formula, space group, system, functional, mean atomic volume [Å³ per atom]
In3Al3P5Bi, Cm, -, HISS, 24.3
hexagonal Zr3PtGa5, #189, -, rev-vdW-DF2, 17.5
tetragonal Ir5Al4Ge, #123, "ε_[110] = -1%, uniaxial", HSE06, 13.5
monoclinic Bi2Te2O7, #12, "ε_[100] = +2%, uniaxial", optB86b-vdW, 16.2